Calculated properties

* third intermediate, H₃PO₄(aq) cleavage of Al-P in AlCl₂(H₂O)-PH₂ (cluster model of AlP), 3 further explicit waters, etchant at 1 mol/L, a path on which the metal first binds the new group; at this point: with the bond whole and a new group other than water on the metal: B3LYP-D4/C-PCM Al(central)–P(leaving) bond length 2.572 Å